First-principles data

Q: What does HSE06 with spin–orbit coupling give for InP/In0.5625Al0.4375As0.5P0.5 on InP(110)?
A: The electron barrier from the first layer into the second is 0.283 eV, the hole barrier from the first layer into the second is -0.0742 eV, the theoretical first layer's gap is 1.38 eV and the theoretical second layer's gap is 1.59 eV.

Task: estimate the r²SCAN+rVV10 with HSE06 band edges result for Ag(111) (Fm-3m) on top of ScNiSb(110) (F-43m), fit 3 (remark: this method failed a lab check: a barrier's change between two metals on one substrate).
Answer: electron barrier 0.281 eV and hole barrier 0.0794 eV